First-principles data

crystal & symmetry & method & result & expt. \\
\hline
NbTi₂ & No. 63 & r2SCAN & D_calc 5.941 g/cm^3; average nearest-neighbor distance 2.759 Å; cell length a 8.379 Å; b-axis lattice constant 5.349 Å; c lattice constant 4.706 Å; mean bond length between the Nb site and its 12 nearest neighbours 2.933 Å & - \\
NbW2Pd3 & P4/mmm & r2SCAN & D_calc 14.01 g/cm^3; average nearest-neighbor distance 2.737 Å; cell length a 2.737 Å; c lattice constant 12.34 Å; mean bond length between the Pd site and its 12 nearest neighbours 2.795 Å & - \\
RhSb & No. 198 & r2SCAN & D_calc 10.03 g/cm^3; average nearest-neighbor distance 2.720 Å; cell length a 5.300 Å; mean bond length between the Sb site and its 13 nearest neighbours 3.091 Å & RhSb (Pnma): density = 10.27 g/cm³ (X-ray) \\
AgBiCd & No. 12 & r2SCAN & D_calc 9.337 g/cm^3; average nearest-neighbor distance 2.923 Å; cell length a 8.679 Å; b-axis lattice constant 4.859 Å; c lattice constant 8.151 Å; cell angle beta (conventional cell) 117.3 degrees & - \\
K2BaCd2O4 & C2/m & HSE06 & D_calc 4.633 g/cm^3; average nearest-neighbor distance 2.313 Å; cell length a 12.71 Å; b-axis lattice constant 3.836 Å; c lattice constant 9.301 Å; cell angle beta (conventional cell) 127.1 degrees & - \\
O₆Sc₂SiZn & No. 146 & r2SCAN & D_calc 4.323 g/cm^3; average nearest-neighbor distance 1.872 Å; cell length a 5.119 Å; c lattice constant 14.18 Å; mean bond length between the Si site and its 6 nearest neighbours 1.816 Å & - \\
Ru₂Si & No. 189 & r2SCAN & D_calc 9.526 g/cm^3; average nearest-neighbor distance 2.359 Å; cell length a 6.047 Å; c lattice constant 3.802 Å; mean first-shell distance at the Ru site 2.695 Å & Ru2Si (orthorhombic, Pnma): density = 9.75 g/cm³ \\
Mo4AlSiN2 & P-6m2 & r2SCAN & D_calc 7.766 g/cm^3; average nearest-neighbor distance 2.296 Å; cell length a 2.844 Å; c lattice constant 14.25 Å; mean bond length between the Mo site and its 3 nearest neighbours 2.159 Å & - \\